Calculated properties

| Formula | Symmetry | Case | Functional | Remark | Smallest-magnitude principal value of the ¹⁷O hyperfine tensor [MHz] | ¹⁷O principal hyperfine coupling constant (middle by magnitude) [MHz] | ¹⁷O principal hyperfine coupling constant (largest in magnitude) [MHz] | Core-polarization contribution to the ¹⁷O isotropic hyperfine coupling constant [MHz] |
|---|---|---|---|---|---|---|---|---|
| corundum (Al2O3) | - | Ru_i center, charge -1, spin 1/2, about C1 symmetry, nucleus: O with 4 Al at 1.88 to 2.11 Å and 1 Ru at 2.52 Å, 2.52 Å from the atom with the most spin | HSE06 | this charge is never the stable one | -27.7 | -28.0 | -39.3 | 2.39 |
| HfO2 | Pca21 | Ta_Hf-Al_Hf pair, charge +1, spin 1/2, about C1 symmetry, nucleus: O with 1 Al at 1.95 Å and 2 Hf at 2.33 to 2.46 Å, with the most spin | HSE06 | the electron may be partly the host's own | 70.0 | 70.3 | -288 | 102 |